{"compound": "tetragonal barium titanate (110) with a lithium zinc phosphide (110) overlayer", "method": "r²SCAN+rVV10", "work of separation [J/m²]": 1.20, "shortest distance across [Å]": 1.93, "interface dipole [eV]": 0.663}
{"compound": "strontium nitride iodide (11-20) with an indium nitride (10-10) overlayer, fit 2", "method": "r²SCAN+rVV10", "work of separation [J/m²]": 1.57, "shortest distance across [Å]": 2.19, "interface dipole [eV]": 1.81}
{"compound": "nickel fluoride (110) with a sodium(110) overlayer", "method": "r²SCAN+rVV10", "remark": "this method failed a lab check: work of separation", "work of separation [J/m²]": 1.36}
{"compound": "silicon carbide (110) [F-43m] with a niobium diselenide (0001) overlayer", "method": "r²SCAN+rVV10", "remark": "this method failed a lab check: work of separation", "work of separation [J/m²]": 0.676}
{"compound": "cesium lead chloride (100) with a sodium chloride (100) overlayer", "method": "r²SCAN+rVV10", "work of separation [J/m²]": 0.359, "shortest distance across [Å]": 2.94, "interface dipole [eV]": -0.130}
{"compound": "niobium pentoxide (100) with a VIr3(111) overlayer", "method": "r²SCAN+rVV10", "remark": "this method failed a lab check: work of separation", "work of separation [J/m²]": 2.12}
{"compound": "BaPdS2(110) with a tetragonal zirconia(101) overlayer", "method": "r²SCAN+rVV10", "work of separation [J/m²]": 0.652, "shortest distance across [Å]": 2.57, "interface dipole [eV]": 0.935}
{"compound": "indium monoselenide (0001) [P-6m2] with a copper germanium telluride (101) overlayer", "method": "r²SCAN+rVV10", "remark": "this method failed a lab check: work of separation", "work of separation [J/m²]": 0.254}